Calculated properties

Q: What does DFT (PBE) give for monoclinic ZnGeN<sub>2</sub> (space group #14)?
A: The low-frequency dielectric constant is 10.7.

Task: estimate the DFT (PBE) result for the (111) facet of L12 PtCu<sub>3</sub> (10.8 Å thick layer) (remark: doubtful).
Answer: density of states N(E) averaged over approximately E<sub>F</sub> ± 0.2 eV 0.427 states/eV per atom

Q: What does optB88-vdW give for an aluminum atom occupying a gallium lattice site (Al<sub>Ga</sub>) (site 2 of 2) in hexagonal InGa<sub>2</sub>N<sub>3</sub> (space group #186) (1 out of 12) (remark: doubtful: it includes the strain energy of another functional's geometry)?
A: The substitution energy E<sub>sub</sub> is -2.10 eV.

Q: What does vdW-DF-C09 give for a carbon atom occupying a germanium lattice site (C<sub>Ge</sub>) (site 4 of 4) in triclinic ordered Si<sub>0.5</sub>Ge<sub>0.5</sub> (space group #1) (1 out of 16) (remark: doubtful: it includes the strain energy of another functional's geometry)?
A: The substitution energy E<sub>sub</sub> is 1.42 eV.

Task: estimate the DFT (PBEsol) result for the (10-10) facet of hexagonal InGaO<sub>3</sub> (5.8 Å thick layer).
Answer: surface formation energy 0.90 J/m2

Q: What does DFT (PBE) give for the (11-20) facet of rhombohedral InGaAsSb (space group #160) (8.8 Å thick layer)?
A: The surface formation energy is 0.43 J/m2.

Q: What does DFT (LDA) give for Si2GeSn (space group R3m)?
A: The theoretical band gap is 0.00 eV.

Task: estimate the HSE06@PBE result for Cd5S3Se2 (space group R3m).
Answer: theoretical largest energy gap near the Fermi level 1.572 eV and theoretical energy gap between occupied and unoccupied states 1.572 eV

Task: estimate the PET-MAD-S 1.6 (machine-learned potential) result for the (010) surface of HfTaSi (space group Amm2) (5.3 Å film).
Answer: surface formation energy 2.27 J/m2

Q: What does DFT (r2SCAN) give for a neutral N vacancy (next to 5 Hf and 1 Zr) in Hf4ZrN5 (space group I4/m) (30-atom cell)?
A: The density of states N(E) averaged over approximately E<sub>F</sub> ± 0.4 eV is 0.309 states/eV per atom.

Task: estimate the DFT (LDA) result for a neutral sulfur-on-molybdenum antisite defect (S<sub>Mo</sub>) (next to 6 S) in trigonal WMoS<sub>3</sub>Se (space group #156) (36-atom cell, μ<sub>i</sub> = μ<sub>i</sub>(pure element)) (remark: doubtful: it includes the strain energy of another functional's geometry).
Answer: formation energy E<sub>f</sub> 5.57 eV

Task: estimate the DFT (PBE) result for the (11-20) facet of rhombohedral Ni<sub>2</sub>Cu<sub>5</sub> (space group #166) (5.1 Å thick layer).
Answer: surface formation energy 1.82 J/m2

Task: estimate the DFT (PBE) result for a neutral H interstitial in YNbO4 (space group P2/c) (24-atom cell, from the pure elements) (remark: doubtful: it includes the strain energy of another functional's geometry).
Answer: formation energy E<sub>f</sub> 1.69 eV

Q: What does revPBE+D3(BJ) give for a neutral lithium monovacancy (V<sub>Li</sub>) in cubic Li<sub>3</sub>BaGaTe<sub>4</sub> (space group #215) (36-atom cell, μ<sub>i</sub> = μ<sub>i</sub>(pure element)) (remark: doubtful: it includes the strain energy of another functional's geometry)?
A: The formation energy E<sub>f</sub> is 0.11 eV.

Task: estimate the rev-vdW-DF2 result for 1T-TiTe<sub>2</sub> ((0001) biaxial strain, ε<sub>∥</sub> = -1.6%).
Answer: a-axis length 3.693 angstrom and c lattice constant 6.591 angstrom
As measured, unstrained TiTe2 (CdI2 type, P-3m1) has a = 3.757 Å.

Q: What does r2SCAN+D3(BJ) give for a phosphorus atom occupying an oxygen lattice site (P<sub>O</sub>) in portlandite CaH<sub>2</sub>O<sub>2</sub> (1 out of 12)?
A: The a-axis length is 3.627 angstrom, the c lattice constant is 5.203 angstrom, the d<sub>avg</sub> (doped site to nearest atom) is 1.401 angstrom and the per-atom volume change ΔV/V<sub>0</sub> is 12.98 %.

Task: estimate the DFT (PBEsol) result for a zinc atom occupying an indium lattice site (Zn<sub>In</sub>) in ZB InAs (1 out of 16).
Answer: a-axis length 6.045 angstrom, ⟨d<sub>NN</sub>⟩ (dopant site, 4-fold coordination) 2.458 angstrom and per-atom volume change ΔV/V<sub>0</sub> -1.641 %

Q: What does PW91 give for trigonal As<sub>2</sub>CrO<sub>6</sub> (space group #162) (remark: doubtful)?
A: The mean atomic volume is 10.4 A^3/atom.

Q: What does PET-MAD-S 1.6 (machine-learned potential) give for a neutral germanium monovacancy (V<sub>Ge</sub>) in trigonal ordered Sn<sub>0.5</sub>Ge<sub>0.5</sub>Se<sub>2</sub> (space group #164) (36-atom cell, μ<sub>i</sub> = μ<sub>i</sub>(pure element)) (remark: doubtful: it includes the strain energy of another functional's geometry)?
A: The formation energy E<sub>f</sub> is 1.43 eV.

Task: estimate the DFT (r2SCAN) result for a sheet of Bi2BrCl5 (remark: doubtful: the cell and its end members may not have kept one structure).
Answer: enthalpy of mixing from the two-dimensional end members BiBr<sub>3</sub> and BiCl<sub>3</sub> of the same structure type 0.438 meV per atom

Q: What does SevenNet-0 (machine-learned potential) give for monoclinic cesium hydrogen sulfate?
A: The formation enthalpy is -1.62 eV/atom.
Experimentally, it has a formation enthalpy of -274 kcal/mol (298 K).

Q: What does DFT (PBE) give for the (001) facet of B1 LuN (14.3 Å thick layer)?
A: The ionization potential is 3.34 eV.

Q: What does hybrid DFT (HSE06) give for the (11-20) surface of MgS2 (space group R-3m) (21.9 Å film)?
A: The ionization potential is 5.77 eV.

Q: What does MS2 give for a neutral silicon monovacancy (V<sub>Si</sub>) (next to 3 Ge and 1 Sn) in trigonal SnGeSi (space group #156) (24-atom cell, μ<sub>i</sub> = μ<sub>i</sub>(pure element))?
A: The formation energy E<sub>f</sub> is 1.96 eV.

Q: What does DFT (PBE) give for a neutral germanium monovacancy (V<sub>Ge</sub>) in trigonal Sn<sub>3</sub>GeSi<sub>2</sub> (space group #156) (24-atom cell, μ<sub>i</sub> = μ<sub>i</sub>(pure element)) (remark: doubtful)?
A: The formation energy E<sub>f</sub> is 1.61 eV.

Q: What does PET-OMat-S (machine-learned potential) give for orthorhombic YAl<sub>3</sub>N<sub>4</sub> (space group #65)?
A: The mean atomic volume is 10.1 A^3/atom.

Task: estimate the DFT (r2SCAN) result for the (11-20) surface of KInS2 (space group R-3m) (7.8 Å film).
Answer: average distance from each atom to its closest neighbor 2.679 angstrom, film thickness (nucleus to nucleus) 7.193 angstrom and closest atom–atom distance 2.489 angstrom

Task: estimate the DFT (PBE) result for the (100) facet of monoclinic ZnSnO<sub>3</sub> (space group #12) (6.3 Å thick layer).
Answer: ionization potential 6.21 eV

Q: What does DFT (PBEsol) give for the (010) facet of costibite CoSbS (space group #31) (9.6 Å thick layer)?
A: The surface formation energy is 1.54 J/m2.

Q: What does DFT (r2SCAN) give for nisbite (NiSb<sub>2</sub>)?
A: The density of states N(E) averaged over approximately E<sub>F</sub> ± 0.2 eV is 0.386 states/eV per atom.

Q: What does DFT (PBEsol) give for the (110) facet of tetragonal ordered W<sub>0.5</sub>Mo<sub>0.5</sub>Si<sub>2</sub> (space group #123) (9.0 Å thick layer)?
A: The surface formation energy is 2.49 J/m2.

Q: What does SevenNet-l3i5 (machine-learned potential) give for a nitrogen atom occupying an oxygen lattice site (N<sub>O</sub>) (next to 2 Hf) in tetragonal Ba<sub>2</sub>HfZrO<sub>6</sub> (space group #123) (1 out of 18)?
A: The substitution energy E<sub>sub</sub> is 5.34 eV.